DFT results

C5Nb2Si3 (space group #160), under an applied pressure of 2 GPa by GGA-PBEsol => lattice constant a 3.155 Å, lattice constant c 40.45 Å, density 4.715 g/cm³, mean distance to the nearest neighbour 1.940 Å, shortest distance from Si to its first shell of neighbours 1.891 Å, longest distance from Si to its first shell of neighbours 1.919 Å
GdFePt (space group Imma) by GGA-PBE => lattice constant a 5.087 Å, lattice constant b 5.571 Å, lattice constant c 7.588 Å, density 12.61 g/cm³, mean distance to the nearest neighbour 2.753 Å